Computed values

PET-MAD-S 1.6+D3(BJ) (machine-learned potential) predicts that tetragonal CsPb₂F₅ (cesium lead fluoride) in I4/mmm has an atomic volume of 19.1 A^3/atom.

DFT (r2SCAN) predicts that tetragonal ordered PtAl₀.₅Ga₀.₅Ge in P4̄m2 has an atomic volume of 17.5 A^3/atom.

HISS gives monoclinic VWGe₄ (vanadium tungsten germanide) in C2/m an atomic volume of 14.3 A^3/atom.

SevenNet-0 (machine-learned potential) gives monoclinic MgH₄O₂Br₂ in C2/m an atomic volume of 16.3 A^3/atom.

OFR2 predicts that hexagonal LaRu₂Ga₃ intermetallic in P6/mmm has an atomic volume of 17.5 A^3/atom.

DFT (r2SCAN) predicts that tetragonal Na₂CdSiSe₄ in I4̄ has an atomic volume of 27.8 A^3/atom.

SCAN+rVV10 gives hexagonal TeS in P6₃/mmc an atomic volume of 22.4 A^3/atom.

DFT (r2SCAN) gives CsRb2KH4 in P4/mmm an atomic volume of 27.7 A^3/atom.

PBEsol+D3 predicts that tetragonal ordered AlAs₀.₂₅Sb₀.₇₅ in I4̄2m has an atomic volume of 27.5 A^3/atom.

PET-OMat-S (machine-learned potential) gives trigonal Ca₂YS₃ (calcium yttrium sulfide) in P3̄m1 (+1.5% uniaxial deformation along [0001]) an atomic volume of 22.5 A^3/atom.

hybrid DFT (HSE06) gives orthorhombic K₂CaCdBiSb in I2₁2₁2₁ an atomic volume of 35.9 A^3/atom.

MS1 gives Pt2AuIn in P4/mmm an atomic volume of 16.3 A^3/atom.